DFT results

We ran PBEsol ΔSCF on r²SCAN geometries on an Al atom (bonded to 1 O at 1.93 Å and 7 Ti at 2.74 to 3.10 Å; 3.1 Å from the defect's centre; in the electrode's outer plane) at a Ti vacancy (in the electrode's outer plane) in a stack of amorphous HfO2 between Ti3AlC(001) electrodes (remark: atoms' shifts narrowly missed their lab check; one small model of the interface; the stack's own moments are left out) and found that its Al 2p CEBE (zero at E_F, scale calibrated to one measured line) is 72.77 eV.